An F atom (in FS; bonded to S) of reacted SF4 (split into FS (on Ru), F (on Al) and 2 × F (on Al and Ru)) on bare, unpassivated (110) RuAl (adsorbate coverage of 1.00 per nm²) was studied in r2SCAN ΔSCF on r2SCAN+rVV10 geometries (remark: not checked against measurements; other products may be lower), where its ΔE_B(F 1s) + Φ(adsorbate-free surface), relative to the average over 4 F bonded to S in gaseous SF4 equals -5.65 eV, its initial-state part of the F 1s shift (relative to F bonded to S in gaseous SF4, a mean over 4 such atoms, after adding the adsorbate-free surface's work function) equals -1.76 eV and its final-state (screening) part of the F 1s shift (relative to F bonded to S in gaseous SF4, a mean over 4 such atoms, after adding the adsorbate-free surface's work function) equals -3.89 eV.
A Ga atom (neighbours O at 1.85, 1.87, 1.89 and 2.06 Å; nearest metal Ga at 2.61 Å; 5.06 Å from the defect) at an O vacancy holding one H (charge 0; as H on metal; the missing O was bonded to 3 Ga; nearest metals Ga at 1.5 Å, Ga at 2.0 Å, Ga at 3.0 Å, Ga at 3.2 Å and Ga at 3.3 Å) in amorphous Ga2O3 (a-Ga2O3) was studied in r²SCAN (remark: a learned potential made the glass; this form is never the stable one in HSE06), where its s contribution to the local spin moment in the PAW sphere equals 0.054 electrons, its n_p↑ − n_p↓ within the atomic PAW sphere equals 0.048 electrons and its local d spin magnetization in the PAW sphere equals 0.014 electrons.
Within PBE0-D3(BJ)/SMD//B3LYP-D4, the aqueous cleavage of the Ge-H bond of GeH2(SiH3)-H (a cluster model of SiGe) by F⁻ with NH4⁺ (3 further explicit waters, etchant at 1 mol/L, its parts already together, direct path with no adduct) (remark: this method missed its lab check) is found to have a Gibbs free energy of association of the separated reactants into the reactant complex at 25 °C of 30.3 kJ mol⁻¹, a free energy barrier measured from the isolated reactants at 25 °C for forming Ge–F and breaking Ge–H with H transfer of 139.3 kJ mol⁻¹ and a G_rel of the product complex (25 °C, reference: infinitely separated reactants) of 55.5 kJ mol⁻¹.
Interstitial B in α-quartz SiO2 (P3221) (net spin 0 μB at charge +3 and 1 μB at charge +2) was studied in DD-r2SCAN (remark: one charge is never the lowest (negative U); an unsure charge correction; from an extrapolated curve; such values missed their lab check), where its lattice relaxation energy in charge state +2, starting from the relaxed structure of charge state +3 equals 3.75 eV.
A Zn atom (bonded to 3 O; to 4 O without the defect; 2.59 Å from the defect) at an O vacancy (charge 0; the missing O was bonded to 2 Ga and 1 Zn; nearest metals Ga at 1.6 Å, Ga at 1.7 Å, Zn at 2.6 Å, Ga at 3.0 Å and Ga at 3.3 Å) in non-crystalline Ga-Zn oxide of metal composition Ga:Zn = 5:1 was studied in LAK on r2SCAN geometries (remark: such values missed their lab check; a learned potential made the glass), where its ⁶⁷Zn NMR quadrupolar coupling parameter C_Q equals 43.1 MHz.
C on O's site next to a vacancy of O in alpha-Al2O3 (R-3c) (net spin 0 μB at charge +2 and 1 μB at charge +1, in a metastable form at charge +2) was studied in HSE06 + one-dimensional multiphonon theory (remark: a lower electronic state was found; the carrier changes its orbital on the way; one vibration describes it poorly; such values missed their lab check badly, and real capture can be far faster), where its direct nonradiative multiphonon hole capture cross section at T = 300 K, initial charge state +1 equals 8.3e-24 cm², its direct nonradiative multiphonon hole capture cross section at T = 450 K, initial charge state +1 equals 4.1e-23 cm², its nonradiative hole capture coefficient at 300 K, direct multiphonon emission, for a centre initially in charge state +1 equals 6.7e-17 cm³/s and its E_a of the hole-capture cross-section σ_p(T) around 300 K (initial charge state q = +1) equals 0.10 eV.
Sn on Si's site next to Zn on Si's site in diamond cubic Si (Fd-3m) (net spin 0 μB at charge 0 and 1 μB at charge -1) was studied in HISS (remark: such values missed their lab check), where its vertical emission energy for recombination of a conduction band electron with the defect in charge state 0 equals 0.72 eV, its vertical photoionization energy for electron emission from charge state -1 equals 0.99 eV, its vertical emission energy for radiative hole capture at charge state -1 equals 0.43 eV and its vertical valence-band-to-defect transition energy, initial charge 0 equals 0.70 eV.
the reaction SiHCl3* → SiCl3* + H* on Si-terminated Mo3Si(110) precovered with 8.9 Si per nm² (1.35 nm² cell) was studied in rev-vdW-DF2 (remark: this method missed its lab check on clean surfaces' barriers; it binds differently on the clean surface; the clean surface's value is doubtful), where its change in transition-state energy from the clean surface, with both energies relative to the gas equals 0.42 eV.